Computed values

La7Sn3N2 (Cmmm, orthorhombic) / DFT-r2SCAN / modulus of rigidity (G) 30 GPa / Young's modulus of elasticity 77 GPa
CaTi2O5 (Pbam, orthorhombic) / r²SCAN+rVV10 / modulus of rigidity (G) 71 GPa / Young's modulus of elasticity 183 GPa